Computed values

* 4H-silicon carbide, N_i-S_C complex, C(h) site, total magnetization 1 μ_B (q = 0) and 0 μ_B (q = -1), metastable structure at q = 0: HSE (remark: one charge is never the lowest (negative U); such barriers missed their lab check, and real ones can be far lower) classical electron-capture energy barrier from the crossing of the configuration-coordinate curves, initial charge 0 0.32 eV, Marcus barrier for electron capture in charge state 0 0.43 eV, ΔEb for h⁺ capture (Marcus), initial charge state -1 0.32 eV
* beta-gallium oxide [C2/m], V_O-N_O complex, 4-fold Ga-coordinated O site (mean distance 2.01 Å) and 4-fold Ga-coordinated O site (mean distance 2.01 Å), total magnetic moment 1 μB for q = +2 and 0 μB for q = +1, metastable configuration for q = +2: r²SCAN (remark: such barriers missed their lab check, and real ones can be far lower) classical electron-capture energy barrier from the crossing of the configuration-coordinate curves, initial charge +2 0.35 eV
* diamond cubic silicon [Fd-3m], F_i-C_Si complex, N↑ − N↓ equivalent to 0 μB at q = +1 and 1 μB at q = 0: HISS (remark: one charge is never the lowest (negative U); such barriers missed their lab check, and real ones can be far lower) classical hole trapping barrier from configuration-coordinate potential energy curves, defect charge 0 before capture 1.11 eV
* c-indium oxide, Se_O, N↑ − N↓ equivalent to 0 μB at q = +6 and 1 μB at q = +5: r²SCAN (remark: it has rearranged away from the named sites; one charge is never the lowest (negative U); an unsure charge correction; one vibration describes it poorly; from an extrapolated curve; such barriers missed their lab check, and real ones can be far lower) classical electron-capture energy barrier from the crossing of the configuration-coordinate curves, initial charge +6 0.01 eV, Marcus barrier for electron capture in charge state +6 0.01 eV
* rutile titanium dioxide, Au_Ti, N↑ − N↓ equivalent to 0 μB at q = -1 and 1 μB at q = -2: r²SCAN (remark: depends on the cell's size; a lower state was found; such barriers missed their lab check, and real ones can be far lower) classical electron-capture energy barrier from the crossing of the configuration-coordinate curves, initial charge -1 0.01 eV, Marcus barrier for electron capture in charge state -1 0.01 eV